DFT results

- Lu2SeS2 (space group C2/c): DD-RSH-CAM with spin-orbit coupling calculated DD-RSH-CAM minimum direct gap minus fundamental gap 0.35 eV
- BaSr2As2S6 (space group Cc), against: CdTe: G0W0@r²SCAN calculated G0W0 band gap 3.44 eV